Computed values

[DFT-LDA] SiSe₂ (Ibam) (remark: doubtful: it relaxed to a cell whose proportions differ from the given one's by over 8%): electron effective mass = 0.50 electron masses
[DFT-LDA] ordered In₀.₅Ga₀.₅S₀.₅Se₀.₅, sheet (remark: doubtful): ionization energy = 5.93 eV
[GFN1-xTB (tight binding)] ordered Mo₀.₅W₀.₅S₁.₅Se₀.₅ (P3m1), (1+1) SL (remark: doubtful: it relaxed to a cell whose proportions differ from the given one's by over 8%): volume = 17.7 Å³ per atom
[PET-MAD-S 1.6 (machine-learned potential)] LiScSeS (P-6m2), 1 + 1 superlattice: volume = 22.2 Å³ per atom
[PET-OMat-S (machine-learned potential)] CoNiGe4 (P4/mmm): bulk modulus = 125 GPa
[PBE+D3(BJ)] ordered In₀.₅Ga₀.₅Se₀.₅Te₀.₅, sheet, two monolayers stacked with a 180° twist, selenium above tellurium (remark: doubtful): electron affinity = 4.49 eV
[optB88-vdW] NaAgSe (P4/nmm): volume = 22.3 Å³ per atom
[revTPSS] HfZrSnSiO8 (Pmm2), 2 + 2 superlattice (remark: doubtful: it includes the strain energy of another functional's geometry): formation energy = -2.73 eV per atom
[DFT (PBE)] CuAu-ordered GaAs₀.₅P₀.₅ (P-4m2): volume = 22.2 Å³ per atom
[DFT (PBEsol)] Li₂VSeS (Cmm2), (2+2) SL: density of states within about 0.4 eV of the Fermi level = 0.510 states/eV per atom, spin polarisation near the Fermi level = 52.81 %, largest spin moment on one atom = 2.474 μB
[DFT (PBE)] ZrS₂, sheet, two monolayers stacked with a 180° twist, sulfur above sulfur: electron affinity = 5.53 eV
[revPBE] VGeO4 (Cmmm), 1 + 1 superlattice: magnetic moment = 0.16 μB per atom
[RPBE+D3] ordered Al₀.₅Ga₀.₅P₀.₅As₀.₂₅Sb₀.₂₅ (P-4), (2+2) SL: electron effective mass = 0.17 electron masses
[HSE06 hybrid DFT] MoS2, sheet, two layers, parallel, S over a hollow (remark: doubtful): electron affinity = 3.96 eV
[DFT (PBE)] ordered Cd₀.₂₅Hg₀.₂₅Zn₀.₅Te (P3m1), (1+1) SL: calculated band gap = 0.42 eV
[PBE+D3(BJ)] PtS₂, sheet, 2L, parallel orientation, S eclipsing S: electron affinity = 4.65 eV